With DFT (r2SCAN), we obtain for Mn9Co2Pt (P-3m1) (remark: doubtful: it includes the strain energy of another functional's geometry) an energy of mixing ΔE_mix (reference states: Mn3Co and Mn3Pt, both in space group Pm-3m) of 190.9 meV per atom.